{"formula": "monoclinic Ga₃AsP₂O₁₂", "sg": "C2", "case": "+1.6% (001) biaxial strain, out-of-plane dimension fixed", "xc": "HSE06@PBE", "computed band gap [eV]": 5.77}
{"formula": "monoclinic TiSiO₄", "sg": "P2", "case": "(001) biaxial strain, ε = +3.6%", "xc": "PBE+D2", "computed band gap [eV]": 3.66}
{"formula": "orthorhombic ordered W₀.₇₅Mo₀.₂₅Se₂", "sg": "Pmm2", "case": "ε_[010] = +1.5%, uniaxial", "xc": "GFN1-xTB (tight binding)", "computed band gap [eV]": 1.31}
{"formula": "tetragonal ordered RbBr₀.₅Cl₀.₅", "sg": "P4/mmm", "case": "at the lattice parameters of Cs₂BrCl", "xc": "GW (G0W0@LDA)", "computed band gap [eV]": 6.46}